Relaxed structures from a DFT study of these cases:
- interstitial H in Al3Nb (I4/mmm)
- off-center H on Al's site in Al3Nb (I4/mmm)
- interstitial H next to a vacancy of Nb in Al3Nb (I4/mmm)

They can include metastable forms and reference structures, such as a clean host or a free molecule. Learned potentials proposed many of the starting structures, and made any amorphous part.

A periodic cell (Al192HNb64), relaxed in r2SCAN:
257
Lattice="0 0 -17.1583 0 -15.3384 8.5792 -15.3384 0 8.5792" pbc="T T T"
Al 0 -1.925 -15.005
Al -1.925 0 -15.005
Al 0 -3.836 -12.864
Nb -1.917 -1.917 -12.87
Al -3.836 0 -12.864
Al 0 0 -12.868
Al 0 -9.588 -10.728
Al -1.918 -7.67 -10.724
Al -3.835 -5.752 -10.724
Al 0 -5.753 -10.724
Al -5.752 -3.835 -10.724
Al -1.918 -3.836 -10.724
Al -7.67 -1.918 -10.724
Al -3.836 -1.918 -10.724
Al 0 -1.918 -10.724
Al -9.588 0 -10.728
Al -5.753 0 -10.724
Al -1.918 0 -10.724
Al -1.923 -13.415 -8.572
Nb 0 -11.511 -8.583
Al -1.918 -9.586 -8.578
Nb -3.835 -7.669 -8.579
Nb 0 -7.671 -8.58
Al -5.752 -5.752 -8.579
Al -1.918 -5.753 -8.581
Nb -7.669 -3.835 -8.579
Nb -3.834 -3.834 -8.578
Nb 0 -3.834 -8.578
Al -13.415 -1.923 -8.572
Al -9.586 -1.918 -8.578
Al -5.753 -1.918 -8.581
Al -1.918 -1.918 -8.584
Nb -11.511 0 -8.583
Nb -7.671 0 -8.58
Nb -3.834 0 -8.578
Nb 0 0 -8.579
Al -3.837 -13.418 -6.432
Al 0 -13.413 -6.425
Al -5.753 -11.502 -6.434
Al -1.92 -11.501 -6.432
Al -7.669 -9.586 -6.434
Al -3.836 -9.585 -6.434
Al 0 -9.587 -6.433
Al -9.586 -7.669 -6.434
Al -5.753 -7.669 -6.434
Al -1.919 -7.67 -6.435
Al -11.502 -5.753 -6.434
Al -7.669 -5.753 -6.434
Al -3.836 -5.754 -6.435
Al 0 -5.757 -6.437
Al -13.418 -3.837 -6.432
Al -9.585 -3.836 -6.434
Al -5.754 -3.836 -6.435
Al -1.92 -3.838 -6.436
Al -11.501 -1.92 -6.432
Al -7.67 -1.919 -6.435
Al -3.838 -1.92 -6.436
Al 0 -1.921 -6.441
Al -13.413 0 -6.425
Al -9.587 0 -6.433
Al -5.757 0 -6.437
Al -1.921 0 -6.441
Al 0 0 -4.359
Nb -5.751 -13.421 -4.29
Nb -1.917 -13.421 -4.29
Al -7.668 -11.503 -4.29
Al -3.835 -11.503 -4.288
Al 0 -11.502 -4.285
Nb -9.586 -9.586 -4.29
Nb -5.752 -9.587 -4.289
Nb -1.917 -9.587 -4.29
Al -11.503 -7.668 -4.29
Al -7.669 -7.669 -4.29
Al -3.836 -7.67 -4.29
Al 0 -7.67 -4.29
Nb -13.421 -5.751 -4.29
Nb -9.587 -5.752 -4.289
Nb -5.753 -5.753 -4.29
Nb -1.919 -5.754 -4.29
Al -11.503 -3.835 -4.288
Al -7.67 -3.836 -4.29
Al -3.837 -3.837 -4.294
Al 0 -3.846 -4.316
Nb -13.421 -1.917 -4.29
Nb -9.587 -1.917 -4.29
Nb -5.754 -1.919 -4.29
Nb -1.915 -1.915 -4.279
Al -11.502 0 -4.285
Al -7.67 0 -4.29
Al -3.846 0 -4.316
Al 0 -1.986 -2.167
Al -1.986 0 -2.167
Al -11.492 -13.406 -2.145
Al -7.67 -13.421 -2.145
Al -3.836 -13.421 -2.144
Al 0 -13.421 -2.145
Al -13.406 -11.492 -2.145
Al -9.581 -11.499 -2.145
Al -5.752 -11.503 -2.145
Al -1.918 -11.503 -2.144
Al -11.499 -9.581 -2.145
Al -7.668 -9.585 -2.145
Al -3.835 -9.586 -2.145
Al 0 -9.585 -2.145
Al -13.421 -7.67 -2.145
Al -9.585 -7.668 -2.145
Al -5.753 -7.67 -2.145
Al -1.918 -7.668 -2.145
Al -11.503 -5.752 -2.145
Al -7.67 -5.753 -2.145
Al -3.84 -5.757 -2.145
Al 0 -5.75 -2.149
Al -13.421 -3.836 -2.144
Al -9.586 -3.835 -2.145
Al -5.757 -3.84 -2.145
Al -1.932 -3.846 -2.145
Al -11.503 -1.918 -2.144
Al -7.668 -1.918 -2.145
Al -3.846 -1.932 -2.145
Al -13.421 0 -2.145
Al -9.585 0 -2.145
Al -5.75 0 -2.149
H 0 0 -1.834
Al -13.415 -13.415 0.008
Al -9.586 -13.421 0.002
Al -5.753 -13.421 -0.002
Al -1.918 -13.421 -0.004
Nb -11.502 -11.502 0
Nb -7.669 -11.504 0
Nb -3.834 -11.505 0.001
Nb 0 -11.504 0.001
Al -13.421 -9.586 0.002
Al -9.585 -9.585 0.001
Al -5.752 -9.587 0
Al -1.918 -9.585 -0.002
Nb -11.504 -7.669 0
Nb -7.669 -7.669 0
Nb -3.835 -7.669 0
Nb 0 -7.667 -0.001
Al -13.421 -5.753 -0.002
Al -9.587 -5.752 0
Al -5.753 -5.753 0.001
Al -1.918 -5.752 0.002
Nb -11.505 -3.834 0.001
Nb -7.669 -3.835 0
Nb -3.836 -3.836 0
Nb 0 -3.828 -0.004
Al -13.421 -1.918 -0.004
Al -9.585 -1.918 -0.002
Al -5.752 -1.918 0.002
Al -1.923 -1.923 0.008
Nb -11.504 0 0.001
Nb -7.667 0 -0.001
Nb -3.828 0 -0.004
Nb 0 0 -0.006
Al -11.501 -13.418 2.147
Al -7.67 -13.42 2.145
Al -3.838 -13.418 2.143
Al 0 -13.417 2.138
Al -13.418 -11.501 2.147
Al -9.585 -11.502 2.145
Al -5.754 -11.502 2.144
Al -1.92 -11.501 2.143
Al -11.502 -9.585 2.145
Al -7.669 -9.586 2.145
Al -3.836 -9.584 2.144
Al 0 -9.582 2.142
Al -13.42 -7.67 2.145
Al -9.586 -7.669 2.145
Al -5.753 -7.669 2.145
Al -1.919 -7.668 2.145
Al -11.502 -5.754 2.144
Al -7.669 -5.753 2.145
Al -3.836 -5.753 2.145
Al 0 -5.752 2.146
Al -13.418 -3.838 2.143
Al -9.584 -3.836 2.144
Al -5.753 -3.836 2.145
Al -1.92 -3.837 2.147
Al -11.501 -1.92 2.143
Al -7.668 -1.919 2.145
Al -3.837 -1.92 2.147
Al -13.417 0 2.138
Al -9.582 0 2.142
Al -5.752 0 2.146
Nb -13.421 -13.421 4.289
Nb -9.587 -13.421 4.289
Nb -5.754 -13.419 4.289
Nb -1.915 -13.423 4.3
Al -11.503 -11.503 4.292
Al -7.67 -11.503 4.289
Al -3.837 -11.501 4.285
Al 0 -11.493 4.263
Nb -13.421 -9.587 4.289
Nb -9.587 -9.587 4.29
Nb -5.753 -9.586 4.289
Nb -1.919 -9.585 4.289
Al -11.503 -7.67 4.289
Al -7.669 -7.669 4.289
Al -3.836 -7.668 4.289
Al 0 -7.668 4.29
Nb -13.419 -5.754 4.289
Nb -9.586 -5.753 4.289
Nb -5.752 -5.752 4.29
Nb -1.917 -5.751 4.289
Al -11.501 -3.837 4.285
Al -7.668 -3.836 4.289
Al -3.835 -3.835 4.292
Nb -13.423 -1.915 4.3
Nb -9.585 -1.919 4.289
Nb -5.751 -1.917 4.289
Al -11.493 0 4.263
Al -7.668 0 4.29
Al -11.503 -13.421 6.435
Al -7.668 -13.421 6.435
Al -3.846 -13.406 6.434
Al 0 -13.353 6.412
Al -13.421 -11.503 6.435
Al -9.586 -11.503 6.435
Al -5.757 -11.499 6.434
Al -1.932 -11.492 6.434
Al -11.503 -9.586 6.435
Al -7.67 -9.585 6.434
Al -3.84 -9.581 6.434
Al -13.421 -7.668 6.435
Al -9.585 -7.67 6.434
Al -5.753 -7.668 6.434
Al -11.499 -5.757 6.434
Al -7.668 -5.753 6.434
Al -13.406 -3.846 6.434
Al -9.581 -3.84 6.434
Al -11.492 -1.932 6.434
Al -13.353 0 6.412
Al -13.421 -13.421 8.575
Al -9.585 -13.421 8.578
Al -5.752 -13.421 8.581
Nb -11.505 -11.505 8.581
Nb -7.669 -11.504 8.579
Nb -3.836 -11.502 8.58
Al -13.421 -9.585 8.578
Al -9.587 -9.587 8.579
Al -5.753 -9.585 8.58
Nb -11.504 -7.669 8.579
Nb -7.669 -7.669 8.579
Al -13.421 -5.752 8.581
Al -9.585 -5.753 8.58
Nb -11.502 -3.836 8.58
Al -11.501 -13.418 10.722
Al -7.668 -13.42 10.724
Al -13.418 -11.501 10.722
Al -9.584 -11.502 10.723
Al -11.502 -9.584 10.723
Al -13.42 -7.668 10.724
Nb -13.423 -13.423 12.879
Nb -9.585 -13.419 12.868
Al -11.501 -11.501 12.864
Nb -13.419 -9.585 12.868

A periodic cell (Al191HNb64), relaxed in r2SCAN:
256
Lattice="0 0 -17.1583 0 -15.3384 8.5792 -15.3384 0 8.5792" pbc="T T T"
Al -0.004 -1.913 -15.022
Al 0 -3.832 -12.875
Nb -1.917 -1.919 -12.869
Al -0.014 -9.592 -10.719
Al -1.917 -7.663 -10.726
Al -3.835 -5.748 -10.725
Al 0 -5.748 -10.725
Al -5.751 -3.832 -10.725
Al -1.917 -3.83 -10.726
Al -7.669 -1.915 -10.725
Al -3.833 -1.914 -10.729
Al -0.001 -1.914 -10.729
Al -5.749 0.001 -10.729
Al -1.917 0.001 -10.733
H -1.917 -12.323 -8.579
Nb -3.792 -11.504 -8.579
Nb -0.042 -11.504 -8.579
Al -5.735 -9.592 -8.579
Al -1.917 -9.566 -8.579
Nb -3.835 -7.658 -8.579
Nb 0.001 -7.658 -8.579
Al -5.752 -5.749 -8.579
Al -1.917 -5.747 -8.579
Nb -7.669 -3.834 -8.579
Nb -3.835 -3.832 -8.579
Nb 0.001 -3.832 -8.579
Al -9.587 -1.915 -8.579
Al -5.751 -1.915 -8.579
Al -1.917 -1.915 -8.579
Nb -7.668 0.001 -8.579
Nb -3.834 0.001 -8.579
Nb -0.001 0.001 -8.579
Al -1.917 -15.315 -6.5
Al -3.815 -13.431 -6.477
Al -0.02 -13.431 -6.477
Al -1.917 -11.526 -6.451
Al -5.741 -11.509 -6.44
Al -7.663 -9.59 -6.436
Al -3.82 -9.592 -6.439
Al -0.014 -9.592 -6.439
Al -9.585 -7.672 -6.435
Al -5.747 -7.671 -6.436
Al -1.917 -7.663 -6.432
Al -11.504 -5.753 -6.435
Al -7.667 -5.753 -6.434
Al -3.835 -5.748 -6.433
Al 0 -5.748 -6.433
Al -13.422 -3.834 -6.436
Al -9.586 -3.835 -6.435
Al -5.751 -3.832 -6.433
Al -1.917 -3.83 -6.432
Al -11.504 -1.916 -6.435
Al -7.669 -1.915 -6.433
Al -3.833 -1.914 -6.429
Al -0.001 -1.914 -6.429
Al -13.424 0 -6.442
Al -5.749 0.001 -6.43
Al -1.917 0.001 -6.426
Al -3.83 -15.336 -4.323
Al -0.004 -15.336 -4.323
Nb -5.752 -13.419 -4.29
Nb -1.917 -13.421 -4.304
Al -7.667 -11.504 -4.293
Al -3.83 -11.507 -4.309
Al -0.004 -11.507 -4.309
Nb -9.586 -9.588 -4.29
Nb -5.75 -9.587 -4.291
Nb -1.917 -9.581 -4.282
Al -11.505 -7.671 -4.289
Al -7.668 -7.671 -4.29
Al -3.834 -7.668 -4.29
Al -0.001 -7.668 -4.29
Nb -13.42 -5.752 -4.29
Nb -9.586 -5.754 -4.29
Nb -5.752 -5.752 -4.289
Nb -1.917 -5.751 -4.289
Al -11.503 -3.835 -4.29
Al -7.67 -3.835 -4.289
Al -3.835 -3.832 -4.283
Al 0 -3.832 -4.283
Nb -13.419 -1.919 -4.289
Nb -9.586 -1.917 -4.29
Nb -5.754 -1.919 -4.291
Nb -1.917 -1.919 -4.29
Al -11.506 0.001 -4.295
Al -7.667 0.001 -4.284
Al -3.833 -13.423 -2.152
Al -0.001 -13.423 -2.152
Al -9.587 -15.336 -2.144
Al -11.511 -13.42 -2.141
Al -7.668 -13.421 -2.146
Al -13.432 -11.509 -2.139
Al -9.589 -11.505 -2.145
Al -5.749 -11.505 -2.148
Al -1.917 -11.506 -2.15
Al -11.51 -9.59 -2.143
Al -7.669 -9.589 -2.145
Al -3.833 -9.589 -2.147
Al -0.001 -9.589 -2.147
Al -13.426 -7.671 -2.144
Al -9.588 -7.672 -2.144
Al -5.751 -7.671 -2.145
Al -1.917 -7.671 -2.145
Al -11.506 -5.753 -2.145
Al -7.669 -5.753 -2.145
Al -3.834 -5.751 -2.143
Al -0.001 -5.751 -2.143
Al -13.421 -3.832 -2.146
Al -9.587 -3.835 -2.144
Al -5.751 -3.834 -2.144
Al -1.917 -3.831 -2.141
Al -11.504 -1.915 -2.146
Al -7.669 -1.916 -2.144
Al -3.831 -1.913 -2.137
Al -0.004 -1.913 -2.137
Al -13.424 0.001 -2.149
Al -5.749 0 -2.137
Nb -11.5 -15.333 0
Al -13.463 -13.424 0
Al -9.59 -13.42 0
Al -5.751 -13.421 0
Al -1.917 -13.422 0
Nb -11.514 -11.508 0
Nb -7.67 -11.504 0
Nb -3.834 -11.506 0
Nb -0.001 -11.506 0
Al -13.438 -9.592 0
Al -9.591 -9.589 0
Al -5.751 -9.589 0
Al -1.917 -9.588 0
Nb -11.508 -7.671 0
Nb -7.67 -7.671 0
Nb -3.836 -7.671 0
Nb 0.001 -7.671 0
Al -9.588 -5.754 0
Al -5.752 -5.752 0
Al -1.917 -5.751 0
Al -13.421 -5.749 0
Nb -11.503 -3.834 0
Nb -7.671 -3.836 0
Nb -3.832 -3.839 0
Nb -0.003 -3.839 0
Al -13.422 -1.915 0
Al -9.586 -1.915 0
Al -5.75 -1.916 0
Al -1.917 -1.882 0
Nb -11.505 0.001 0
Nb -3.866 -0.031 0
Al -9.587 -15.336 2.144
Al -11.511 -13.42 2.141
Al -7.668 -13.421 2.146
Al -13.432 -11.509 2.139
Al -9.589 -11.505 2.145
Al -5.749 -11.505 2.148
Al -1.917 -11.506 2.15
Al -11.51 -9.59 2.143
Al -7.669 -9.589 2.145
Al -3.833 -9.589 2.147
Al -0.001 -9.589 2.147
Al -13.426 -7.671 2.144
Al -9.588 -7.672 2.144
Al -5.751 -7.671 2.145
Al -1.917 -7.671 2.145
Al -11.506 -5.753 2.145
Al -7.669 -5.753 2.145
Al -3.834 -5.751 2.143
Al -0.001 -5.751 2.143
Al -13.421 -3.832 2.146
Al -9.587 -3.835 2.144
Al -5.751 -3.834 2.144
Al -1.917 -3.831 2.141
Al -11.504 -1.915 2.146
Al -7.669 -1.916 2.144
Al -3.831 -1.913 2.137
Al -13.424 0.001 2.149
Al -5.749 0 2.137
Al -3.833 -13.423 2.152
Al -0.001 -13.423 2.152
Al -3.83 -15.336 4.323
Al -0.004 -15.336 4.323
Nb -13.421 -13.419 4.289
Nb -9.586 -13.42 4.29
Nb -5.752 -13.419 4.29
Nb -1.917 -13.421 4.304
Al -11.506 -11.504 4.287
Al -7.667 -11.504 4.293
Al -3.83 -11.507 4.309
Al -0.004 -11.507 4.309
Nb -13.423 -9.587 4.288
Nb -9.586 -9.588 4.29
Nb -5.75 -9.587 4.291
Nb -1.917 -9.581 4.282
Al -11.505 -7.671 4.289
Al -7.668 -7.671 4.29
Al -3.834 -7.668 4.29
Al -0.001 -7.668 4.29
Nb -13.42 -5.752 4.29
Nb -9.586 -5.754 4.29
Nb -5.752 -5.752 4.289
Nb -1.917 -5.751 4.289
Al -11.503 -3.835 4.29
Al -7.67 -3.835 4.289
Al -3.835 -3.832 4.283
Nb -13.419 -1.919 4.289
Nb -9.586 -1.917 4.29
Nb -5.754 -1.919 4.291
Al -11.506 0.001 4.295
Al -7.667 0.001 4.284
Al -9.586 -15.336 6.435
Al -11.505 -13.421 6.434
Al -7.662 -13.42 6.438
Al -13.424 -11.505 6.431
Al -9.584 -11.505 6.435
Al -5.741 -11.509 6.44
Al -11.504 -9.589 6.434
Al -7.663 -9.59 6.436
Al -3.82 -9.592 6.439
Al -13.422 -7.671 6.434
Al -9.585 -7.672 6.435
Al -5.747 -7.671 6.436
Al -11.504 -5.753 6.435
Al -7.667 -5.753 6.434
Al -13.422 -3.834 6.436
Al -9.586 -3.835 6.435
Al -11.504 -1.916 6.435
Al -13.424 0 6.442
Al -1.917 -15.315 6.5
Al -3.815 -13.431 6.477
Al -0.02 -13.431 6.477
Al -1.917 -11.526 6.451
Nb -7.673 -15.333 8.579
Al -13.422 -13.421 8.579
Al -9.583 -13.42 8.579
Al -5.71 -13.424 8.579
Nb -11.503 -11.504 8.579
Nb -7.659 -11.508 8.579
Al -13.422 -9.589 8.579
Al -9.582 -9.589 8.579
Nb -11.503 -7.671 8.579
Nb -7.665 -7.671 8.579
Al -13.421 -5.752 8.579
Al -9.585 -5.754 8.579
Nb -11.502 -3.836 8.579
Al -13.423 -1.916 8.579
Nb -15.307 -0.031 8.579
Al -9.586 -15.336 10.723
Al -11.505 -13.421 10.725
Al -7.662 -13.42 10.72
Al -13.424 -11.505 10.728
Al -9.584 -11.505 10.724
Al -11.504 -9.589 10.724
Al -13.422 -7.671 10.724
Nb -13.421 -13.419 12.869
Nb -9.586 -13.42 12.869
Al -11.506 -11.504 12.872
Nb -13.423 -9.587 12.871

A periodic cell (Al191HNb64), relaxed in r2SCAN:
256
Lattice="0 0 -17.1583 0 -15.3384 8.5792 -15.3384 0 8.5792" pbc="T T T"
Nb 0 -0.044 -17.093
Al 0 -1.918 -15.011
Al -1.913 -0.004 -15.009
Al 0 -3.835 -12.872
Nb -1.921 -1.924 -12.861
Al -3.833 0 -12.873
Al 0 -0.003 -12.866
Al 0 -9.559 -10.729
Al -1.921 -7.666 -10.725
Al -3.835 -5.752 -10.724
Al 0 -5.751 -10.723
Al -5.753 -3.834 -10.724
Al -1.918 -3.834 -10.723
Al -7.672 -1.916 -10.724
Al -3.835 -1.917 -10.723
Al 0 -1.918 -10.721
Al -5.752 0 -10.724
Al -1.918 -0.002 -10.723
H 0 -12.266 -10.235
Nb -3.819 -11.514 -8.58
Nb 0 -11.487 -8.572
Al -1.914 -9.591 -8.599
Nb -3.831 -7.671 -8.579
Nb 0 -7.665 -8.576
Al -5.751 -5.753 -8.58
Al -1.917 -5.75 -8.577
Nb -7.671 -3.835 -8.579
Nb -3.836 -3.835 -8.578
Nb 0 -3.836 -8.58
Al -9.593 -1.915 -8.585
Al -5.754 -1.917 -8.579
Al -1.917 -1.915 -8.572
Nb -7.672 0 -8.58
Nb -3.84 -0.002 -8.585
Nb 0 -0.002 -8.588
Al -3.824 -13.425 -6.439
Al 0 -13.429 -6.432
Al -5.745 -11.508 -6.437
Al -1.915 -11.505 -6.433
Al -7.665 -9.588 -6.436
Al -3.831 -9.589 -6.438
Al 0 -9.566 -6.422
Al -9.586 -7.671 -6.434
Al -5.749 -7.67 -6.436
Al -1.92 -7.666 -6.435
Al -11.505 -5.754 -6.434
Al -7.668 -5.752 -6.434
Al -3.833 -5.747 -6.433
Al 0 -5.748 -6.432
Al -13.421 -3.834 -6.434
Al -9.588 -3.835 -6.435
Al -5.751 -3.832 -6.433
Al -1.913 -3.827 -6.432
Al -11.506 -1.917 -6.434
Al -7.671 -1.916 -6.435
Al -3.832 -1.913 -6.433
Al 0 -1.902 -6.427
Al -13.425 -0.004 -6.43
Al -9.591 0.001 -6.436
Al -5.753 0 -6.435
Nb -9.581 -13.422 -4.291
Nb -5.752 -13.421 -4.289
Nb -1.919 -13.419 -4.285
Al -7.668 -11.505 -4.29
Al -3.835 -11.504 -4.292
Al 0 -11.505 -4.297
Nb -9.585 -9.587 -4.29
Nb -5.752 -9.586 -4.291
Nb -1.917 -9.584 -4.29
Al -11.509 -7.677 -4.286
Al -7.669 -7.669 -4.288
Al -3.834 -7.667 -4.29
Al 0 -7.665 -4.285
Nb -13.421 -5.754 -4.289
Nb -9.587 -5.755 -4.289
Nb -5.75 -5.75 -4.289
Nb -1.917 -5.748 -4.289
Al -11.503 -3.837 -4.289
Al -7.668 -3.835 -4.288
Al -3.828 -3.824 -4.282
Al 0 -3.824 -4.284
Nb -13.417 -1.924 -4.282
Nb -9.585 -1.919 -4.289
Nb -5.752 -1.916 -4.289
Nb -1.908 -1.907 -4.293
Al -11.505 0 -4.293
Al -7.67 0 -4.29
Al -3.834 -0.001 -4.279
Al -13.492 -11.598 -2.162
Al -9.592 -15.336 -2.143
Al -11.53 -13.427 -2.149
Al -7.671 -13.422 -2.145
Al -3.835 -13.421 -2.145
Al 0 -13.421 -2.145
Al -9.595 -11.511 -2.146
Al -5.752 -11.504 -2.146
Al -1.917 -11.504 -2.145
Al -11.533 -9.615 -2.147
Al -7.673 -9.589 -2.146
Al -3.835 -9.587 -2.146
Al 0 -9.588 -2.145
Al -13.418 -7.666 -2.146
Al -9.596 -7.678 -2.145
Al -5.752 -7.669 -2.146
Al -1.917 -7.669 -2.144
Al -11.503 -5.752 -2.144
Al -7.668 -5.751 -2.145
Al -3.832 -5.749 -2.145
Al 0 -5.749 -2.143
Al -13.421 -3.834 -2.144
Al -9.585 -3.834 -2.145
Al -5.739 -3.822 -2.145
Al -1.913 -3.827 -2.146
Al -11.503 -1.917 -2.144
Al -7.666 -1.916 -2.145
Al -3.794 -1.877 -2.144
Al 0 -1.89 -2.138
Al -13.421 -0.002 -2.144
Al -9.586 0 -2.145
Nb -11.507 -15.336 0.008
Al -13.464 -13.44 -0.028
Al -9.596 -13.422 -0.005
Al -5.754 -13.421 0.003
Al -1.918 -13.422 0.003
Nb -11.519 -11.514 -0.001
Nb -7.674 -11.505 -0.002
Nb -3.84 -11.5 -0.007
Nb 0 -11.501 -0.012
Al -13.425 -9.591 -0.02
Al -9.596 -9.593 -0.006
Al -5.755 -9.586 -0.001
Al -1.917 -9.589 0.003
Nb -11.507 -7.671 0
Nb -7.672 -7.67 -0.001
Nb -3.835 -7.67 0.001
Nb 0 -7.669 0
Al -13.421 -5.75 0.002
Al -9.587 -5.753 -0.001
Al -5.751 -5.752 -0.002
Al -1.917 -5.752 0
Nb -11.503 -3.835 0.001
Nb -7.667 -3.835 0
Nb -3.833 -3.836 0
Nb 0 -3.84 0.002
Al -13.422 -1.915 0.007
Al -9.584 -1.917 0
Al -5.745 -1.915 -0.006
Al -1.918 -1.918 -0.01
Nb -11.499 -0.002 -0.006
Nb -7.666 0 0
Al -1.917 -15.331 2.148
Al -11.515 -13.425 2.14
Al -7.673 -13.422 2.144
Al -3.836 -13.423 2.142
Al 0 -13.425 2.145
Al -13.423 -11.505 2.147
Al -9.593 -11.508 2.142
Al -5.755 -11.505 2.142
Al -1.918 -11.512 2.141
Al -11.508 -9.589 2.141
Al -7.673 -9.588 2.143
Al -3.834 -9.59 2.144
Al 0 -9.6 2.149
Al -13.418 -7.666 2.144
Al -9.59 -7.67 2.143
Al -5.752 -7.671 2.145
Al -1.914 -7.675 2.147
Al -7.67 -5.752 2.145
Al -3.833 -5.754 2.146
Al 0 -5.752 2.145
Al -11.505 -5.747 2.146
Al -13.426 -3.827 2.147
Al -9.588 -3.832 2.146
Al -5.751 -3.835 2.144
Al -1.917 -3.834 2.145
Al -11.506 -1.913 2.146
Al -7.667 -1.916 2.144
Al -3.833 -1.917 2.145
Al -9.585 0 2.144
Al -5.747 0.001 2.143
Nb -1.966 -13.418 4.235
Al 0 -15.27 4.348
Nb -13.42 -13.419 4.295
Nb -9.586 -13.421 4.29
Nb -5.758 -13.422 4.289
Al 0 -11.57 4.29
Al -11.504 -11.504 4.287
Al -7.67 -11.505 4.289
Al -3.842 -11.503 4.282
Nb -13.421 -9.584 4.29
Nb -9.587 -9.586 4.288
Nb -5.753 -9.587 4.289
Nb -1.907 -9.598 4.294
Al -11.504 -7.667 4.289
Al -7.67 -7.669 4.291
Al -3.83 -7.677 4.293
Al 0 -7.671 4.284
Nb -5.751 -5.755 4.29
Nb -1.918 -5.754 4.29
Nb -13.422 -5.748 4.291
Nb -9.589 -5.75 4.29
Al -11.51 -3.824 4.298
Al -7.671 -3.835 4.292
Al -3.836 -3.837 4.29
Nb -13.43 -1.907 4.286
Nb -9.586 -1.916 4.29
Nb -5.753 -1.919 4.29
Al -11.504 -0.001 4.3
Al -7.669 0 4.289
Al -5.747 -15.336 6.436
Al -1.805 -15.227 6.438
Al -11.503 -13.421 6.434
Al -7.667 -13.422 6.434
Al -3.808 -13.427 6.43
Al -1.847 -11.598 6.418
Al -13.421 -11.504 6.434
Al -9.586 -11.504 6.433
Al -5.743 -11.511 6.433
Al -11.503 -9.587 6.434
Al -7.666 -9.589 6.433
Al -3.806 -9.615 6.432
Al -13.422 -7.669 6.435
Al -9.586 -7.669 6.434
Al -5.743 -7.678 6.434
Al -7.67 -5.751 6.434
Al -11.506 -5.749 6.434
Al -13.426 -3.827 6.434
Al -9.6 -3.822 6.434
Al -11.544 -1.877 6.435
Nb -3.832 -15.336 8.587
Al -13.421 -13.422 8.582
Al -9.585 -13.421 8.582
Al -5.742 -13.422 8.574
Al -1.875 -13.44 8.551
Nb -11.499 -11.5 8.572
Nb -7.664 -11.505 8.578
Al -13.422 -9.589 8.582
Al -9.583 -9.586 8.578
Al -5.742 -9.593 8.573
Nb -11.504 -7.67 8.58
Nb -7.666 -7.67 8.578
Al -13.421 -5.752 8.579
Al -9.587 -5.752 8.577
Nb -11.505 -3.836 8.58
Al -13.42 -1.918 8.569
Al -13.422 -15.331 10.727
Al -11.503 -13.423 10.721
Al -7.665 -13.422 10.723
Al -13.42 -11.512 10.72
Al -9.583 -11.505 10.721
Al -11.505 -9.59 10.723
Al -13.424 -7.675 10.726
Nb -13.372 -13.418 12.814
Al -11.497 -11.503 12.861
Nb -13.431 -9.598 12.873
Al -13.534 -15.227 15.018
